First-principles data

Hf5Ti3Cr6 (Pm)
functional: HSE06 hybrid DFT
D(E) averaged from about 0.4 eV below to about 0.4 eV above E_F: 0.770 states/eV per atom

Ir₁₂Co₂Ni (I4/m)
functional: GGA-PBEsol
D(E) averaged from about 0.4 eV below to about 0.4 eV above E_F: 1.129 states/eV per atom
spin polarization P close to the Fermi level: -1.85 %
largest local magnetic moment (spin contribution): 1.155 μ_B

CrPSiO (Pmc2₁), 90-degree spiral spin configuration
functional: GGA-PBEsol
D(E) averaged from about 0.4 eV below to about 0.4 eV above E_F: 0.405 states/eV per atom
largest local magnetic moment (spin contribution): 3.453 μ_B

cubic CaMn₇O₁₂
functional: GGA-PBEsol
remark: not the ground state
D(E) averaged from about 0.4 eV below to about 0.4 eV above E_F: 0.363 states/eV per atom
largest local magnetic moment (spin contribution): 3.724 μ_B

Cu₃Mo₁₃ (Amm2), [100]–[001] shear strain: +2.25%
functional: GGA-PBEsol
D(E) averaged from about 0.4 eV below to about 0.4 eV above E_F: 0.815 states/eV per atom
strain energy: 2.486 meV per atom
shear stress τ: 2.396 GPa

FeGa₁₂ (Im-3), cell parameters taken from FeAl₁₂
functional: GGA-PBEsol
D(E) averaged from about 0.4 eV below to about 0.4 eV above E_F: 0.370 states/eV per atom

Ti₂NbMo₅ (I4/mmm)
functional: optB88-vdW
D(E) averaged from about 0.4 eV below to about 0.4 eV above E_F: 0.988 states/eV per atom

Zr₄Ir₄Si₃Ge (Pm)
functional: TM
D(E) averaged from about 0.4 eV below to about 0.4 eV above E_F: 0.535 states/eV per atom

TiWPd2Si2 (P21/m)
functional: DFT-LDA
D(E) averaged from about 0.4 eV below to about 0.4 eV above E_F: 0.576 states/eV per atom

Nb₂MoAl₁₂ (Cm), uniaxial [010] strain of +0.5%
functional: r2SCAN meta-GGA
D(E) averaged from about 0.4 eV below to about 0.4 eV above E_F: 0.418 states/eV per atom
strain energy: 0.211 meV per atom
uniaxial stress (tension positive): 0.965 GPa

MgMnCoPt (P-42m), biaxially strained by +2% in the (100) plane, cell otherwise fixed
functional: HSE06 hybrid DFT
D(E) averaged from about 0.4 eV below to about 0.4 eV above E_F: 0.384 states/eV per atom
spin polarization P close to the Fermi level: -34.09 %
largest local magnetic moment (spin contribution): 4.310 μ_B
strain energy: 8.027 meV per atom
average of the two in-plane principal stresses (tension taken as positive): 4.031 GPa

Ti₄InAs₃ (P6₃/mmc), +3% isotropic strain within the (11-20) plane
functional: rSCAN
D(E) averaged from about 0.4 eV below to about 0.4 eV above E_F: 0.665 states/eV per atom

VMn₃Te₈ (R-3m)
functional: rev-vdW-DF2
D(E) averaged from about 0.4 eV below to about 0.4 eV above E_F: 0.632 states/eV per atom
spin polarization P close to the Fermi level: 11.70 %
largest local magnetic moment (spin contribution): 2.986 μ_B

SnSi₇C₃Ge₅ (R3m), [1-100]–[11-20] shear strain: +1.5%
functional: GGA-PBEsol
D(E) averaged from about 0.4 eV below to about 0.4 eV above E_F: 0.136 states/eV per atom
strain energy: 0.491 meV per atom
shear stress τ: 0.649 GPa

Pt₄PdNi₇ (P-1)
functional: GGA-PBEsol
D(E) averaged from about 0.4 eV below to about 0.4 eV above E_F: 1.487 states/eV per atom
spin polarization P close to the Fermi level: -47.84 %
largest local magnetic moment (spin contribution): 0.743 μ_B

IrGa (Pnma), cell parameters taken from IrSi
functional: GGA-PBEsol
D(E) averaged from about 0.4 eV below to about 0.4 eV above E_F: 0.603 states/eV per atom

CoPd₅ (P-62m), magnetic ordering: UUD
functional: BLYP
D(E) averaged from about 0.4 eV below to about 0.4 eV above E_F: 1.652 states/eV per atom
spin polarization P close to the Fermi level: -17.49 %
largest local magnetic moment (spin contribution): 2.259 μ_B
total energy relative to the calculation initialised with parallel magnetic moments: 67.16 meV per Co atom

ScCoBC (Pmc2₁)
functional: GGA-PBEsol
D(E) averaged from about 0.4 eV below to about 0.4 eV above E_F: 0.628 states/eV per atom
energy relative to the ordered Pmm2 structure: -36.60 meV per atom

Ag₂CuAsS₄ (Ama2)
functional: GGA-PBEsol
D(E) averaged from about 0.4 eV below to about 0.4 eV above E_F: 0.506 states/eV per atom
energy relative to the ordered I-4 structure: 79.79 meV per atom

Y5Ti3N8 (R-3m)
functional: r²SCAN+SOC
D(E) averaged from about 0.4 eV below to about 0.4 eV above E_F: 0.278 states/eV per atom

Fe₁₃Ge₃ (Pm-3m)
functional: HSEsol
D(E) averaged from about 0.4 eV below to about 0.4 eV above E_F: 0.346 states/eV per atom
spin polarization P close to the Fermi level: -33.07 %
largest local magnetic moment (spin contribution): 3.084 μ_B

Co₅Si (Cmmm), FM
functional: AM05
D(E) averaged from about 0.4 eV below to about 0.4 eV above E_F: 1.355 states/eV per atom
spin polarization P close to the Fermi level: -26.75 %
largest local magnetic moment (spin contribution): 1.198 μ_B

Pt₅Se₆Te₄ (P-3m1), under uniaxial strain of +1.5% in the [1-100] direction, other dimensions fixed
functional: rVV10
D(E) averaged from about 0.4 eV below to about 0.4 eV above E_F: 0.400 states/eV per atom
strain energy: 2.421 meV per atom
uniaxial stress (tension positive): 2.148 GPa

MoCo₃NiSi₇ (Pmm2)
functional: HSE06 hybrid DFT
D(E) averaged from about 0.4 eV below to about 0.4 eV above E_F: 0.190 states/eV per atom